With r2SCAN+rVV10, we obtain for a (213) slab of AuCd7Sb16 (space group I222, No. 23) an E_surf of 0.46 J m-2.
Calculations on a (1-10) slab of Sr24Hf6O35Te (space group P1, No. 1) with r²SCAN (remark: perhaps lowered by a distortion) yield an E_surf of 0.76 J m-2.
With r²SCAN, we obtain for a (210) slab of Ba3SiS5 (space group Pnma, No. 62) an E_surf of 0.46 J m-2.
Calculations on the (001) surface of SrEr2Se4 (space group Pnma) with r2SCAN+rVV10 yield an E_surf of 0.76 J m-2.
Calculations on the (30-31) surface of Ti6ZnSb (space group P-6m2) with GGA-PBEsol yield an E_surf of 1.86 J m-2.
Calculations on a (010) slab of Zr2Tc (space group Cmcm, No. 63) with r²SCAN yield an E_surf of 2.11 J m-2.
With r²SCAN, we obtain for the (10-11) surface of HfTaPd6 (space group P63/mmc) an E_surf of 1.98 J m-2.
Calculations on a (001) slab of Pb3(BO3)2 (space group C2/m, No. 12) with r2SCAN+rVV10 yield an E_surf of 0.24 J m-2.